r²SCAN predicts that ordered In0.125Ga0.875P0.625As0.375 (space group Pm) has a theoretical widest gap near the Fermi level of 1.345 eV and a theoretical gap between filled and empty levels of 1.345 eV. vdW-DF2 gives CsCuCdSeS (space group C2/m) a theoretical band gap of 1.48 eV. evGW0@r2SCAN gives a selenium-on-germanium substitution in monoclinic indium digermanate (1/8 substitution) a theoretical widest gap near the Fermi level of 2.830 eV and a theoretical gap between filled and empty levels of 2.830 eV. In experiments on undoped In2Ge2O7 (C2/m), the band gap is 4.43 eV. PET-OMAD-S (machine-learned potential) gives BeZn3SeTe3 (space group Cm) a shear modulus (Hill average) of 26.54 GPa, a Young's modulus (Hill average) of 68.38 GPa, a Poisson's ratio (Hill average) of 0.288, a longitudinal speed of sound in a polycrystal of 4.019 km/s, a transverse speed of sound in a polycrystal of 2.192 km/s and an elastic Debye temperature of 248.7 K. SOGGA predicts that Ti substituting for Nb (site 2 of 2) in NbS3-I (space group P-1) (1 in 8) (remark: doubtful: it includes the strain energy of another functional's geometry) has a substitution energy of -0.64 eV. HSE06+D3(BJ) predicts that a neutral Se vacancy (site 1 of 8) in ZrSn4S2Se8 (space group P3m1) (45-atom cell) has a theoretical widest gap near the Fermi level of 0.957 eV and a theoretical gap between filled and empty levels of 0.957 eV. BLYP predicts that a molybdenum-on-hafnium substitution in Hf3V2Ge3 (space group P6_3/mcm) (1/12 substitution) has a density of states within about 0.4 eV of the Fermi level of 0.658 states/eV per atom. HSE06 predicts that NiAs-type IrSn(1 0 0) surface (10.0 Å thick film) has a work function of 4.62 eV.